Crystal, Theory, Remark, Bond dissociation enthalpy (BDE) at 298 K [kJ/mol], ΔS_rxn at 298 K and 1 bar [J/(mol K)]
gas-phase reaction SeCl(NMe2) → SeCl + NMe2, PBE0-D3(BJ), not checked against measurements, 224.7, 169